DFT results

Task: estimate the SevenNet-0+D3(BJ) (machine-learned potential) result for rhombohedral In4SiGe3O14 [R-3m].
Answer: incompressibility 213 GPa

Q: What does r²SCANh give for a nanosheet of monoclinic ZrSSe [Cm] (1-layer)?
A: The computed minimum vertical band gap is 1.648 eV.

Q: What does DFT (PBEsol) give for cubic Ta4Si3C [Pm-3m] (remark: doubtful: it includes the strain energy of another functional's geometry)?
A: The energy of mixing ΔE_mix (reference states: TaC and TaSi, both in space group Fm-3m) is 310.5 meV/atom.

Q: What does DFT (PBE) give for a (100) slab of monoclinic RuCuAl4 [P21/m] (8.2 Å slab)?
A: The DOS within ~0.2 eV of EF is 0.450 states/eV per atom.